Simulation summary

1. Si(111) with one F bonded to every outermost Si atom, etch step (*Si)SiF3 + Cl(g) → *Si• + SiClF3(g) (Cl• breaking the last Si-Si back bond; once the site has reacted with 2 F2), 1.15 nm² cell: transition-state theory on HSE06-D3(BJ)//r2SCAN+rVV10 (remark: this method missed its lab check on barriers; an adsorbed atom starts beneath the surface; its electronic state is in doubt; semilocal DFT tends to lower or remove radicals' barriers; without the halogen atom's spin-orbit coupling) log10 of the rate of crossing the barrier in s⁻¹ (from the gas at 1 Torr, per free site, 25 °C) -0.4, log10 of the rate of crossing the barrier in s⁻¹ (from the gas at 1 Torr, per free site, 250 °C) 1.7, log10 of the rate of crossing the barrier in s⁻¹ (from the gas at 1 Torr, per free site, 600 °C) 2.8
2. ordered Hf0.5Zr0.5O2 in P-1, #2, substitutional barium impurity at the zirconium site (Ba_{Zr}), an ordered alloy, in the growth that favours it most, with chemical potentials relative to the elements of -5.74 eV for Ba and -9.04 eV for Zr: r2SCAN with HSE06 band edges + a polaron self-interaction correction (remark: not converged with the cell's size; not checked against measurements) formation energy with Fermi level at valence band top (charge -1) 7.00 eV
3. reaction Mo(cyclo[CCHCHCHCHCH])* → Mo* + cyclo[CCHCHCHCHCH]* on Mo/Si-terminated tetragonal MoSi2(110): optB88-vdW//rev-vdW-DF2 (remark: this method puts whole depositions too far uphill) reaction energy (each species adsorbed separately) 1.34 eV
4. interstitial H near the interface of h-BN on monolayer WSe2, 0.5 Å into the monolayer WSe2 from interface 2, bonded to 1 N at charge +1, bonded to 1 B at charge -1: HISS (remark: one site in one model; includes a wider rearrangement of the stack; not converged with the cell's size; the same calculation in HSE06 missed its lab check) transition level above valence band of monolayer WSe2 (+1/-1) 1.46 eV
5. amorphous InGaZnO4 quenched at 3 K/ps, O atom (neighbours Ga at 1.83 Å (which has 4 O), Zn at 1.98 Å (5 O), Zn at 2.02 Å (4 O), In at 2.24 Å (6 O); 2.24 Å from the defect) at an O vacancy (charge +2; the missing O was bonded to 2 Ga and 2 Zn; nearest metals Ga at 2.1 Å, Zn at 2.2 Å, Zn at 2.3 Å, Ga at 2.4 Å and In at 3.4 Å): LAK with a full core hole on r2SCAN geometries (remark: such values missed their lab check; a learned potential made the glass) shift of the onset of the O K-edge absorption (relative to the same atom without the defect) -0.43 eV, shift of the centroid of the O K-edge absorption (relative to the same atom without the defect) -0.34 eV
6. Si2Cl6* → 2 SiCl3* reaction on silicon-terminated NbSi2(10-12) carrying a 6.5 nm⁻² CH3 precoverage, 1.53 nm² cell: RPBE//rev-vdW-DF2 (remark: the surface itself rearranges; the layer rearranges into a higher form than its reference, and a lower one may exist; may include a further rebuilding of the surface; the clean surface's value is doubtful; further bonds break past the saddle; it binds differently on the clean surface) energy of the transition state less that on the clean surface, both relative to the gas 2.72 eV
7. amorphous In-Ga-Zn oxide (In:Ga:Zn = 10:1:1), O atom (neighbours In at 2.12 Å (which has 5 O), Ga at 2.12 Å (5 O), In at 2.24 Å (5 O), In at 2.29 Å (6 O); 2.77 Å from the defect) at interstitial H (charge -1; as H on metal; nearest metals In at 1.8 Å, In at 2.6 Å, In at 2.9 Å, In at 3.0 Å and In at 3.1 Å): HSE06 ΔSCF on r2SCAN geometries (remark: not checked against measurements; a learned potential made the glass; the structure isn't a minimum in HSE06; usually not the lowest form at this charge; without the cell's charged background, about 0.2 eV higher per unit of positive charge) core-level O 1s binding-energy shift (relative to its element's mean in the defect-free film) 0.25 eV
8. zinc-blende BP in F-43m, Y on B's site, charge +2, Y relaxed off the site: r²SCAN (remark: rough, as its electronic state depends on the k-points; its structure depends on the supercell's size) distance from Y to P (the 2 nearest P among the neighbors of Y and of its starting site) 2.42 Å, distance from Y to P (the 3rd nearest P among the neighbors of Y and of its starting site) 2.54 Å, distance from Y to P (the 4th nearest P among the neighbors of Y and of its starting site) 2.65 Å
9. clean Ta(110), O atom (bonded to C, and to 3 Ta of the surface) of intact adsorbed acetic acid, coverage 0.81 per nm²: RPBE ΔSCF on r2SCAN+rVV10 geometries (remark: at best metastable, as a reacted form is lower) core-level O 1s binding energy (from the Fermi level, calibrated to one measured line) 532.15 eV
10. reactant complex of the gas-phase abstraction Mo(PhEt)2 + CH3 → Mo(cyclo[C(CH2CH2)CHCHCHCHCH])(PhEt) + CH4, doublet; PhEt: ethylbenzene: PW6B95-D3(BJ)//ωB97X-D3(BJ) (remark: not checked against measurements) enthalpy at 298 K relative to the separated reactants -6.3 kJ/mol
11. decomposition of HCHO* into HCO* and H* over Ru(0001) with MeCp preadsorbed at 1.9 × 10¹⁴ cm⁻², 1.59 nm² cell: rev-vdW-DF2 (remark: this method missed its lab check on clean surfaces' barriers; an adsorbed state may be short-lived) reverse activation barrier from the separately adsorbed products 0.66 eV
12. inward H diffusion at the C54 TiSi2(131) surface with Si/Ti termination, axes a < b < c, 1.4 H atoms/nm², from its most stable site up to 2.15 Å deep to that 2.15 to 4.3 Å deep, no tunneling: BEEF-vdW + harmonic transition-state theory on rescaled rev-vdW-DF2 geometries and vibrations (remark: not checked against measurements) log10 of the rate constant in s⁻¹ (200 °C) 9.7, log10 of the rate constant in s⁻¹ (300 °C) 10.3, log10 of the rate constant in s⁻¹ (400 °C) 10.8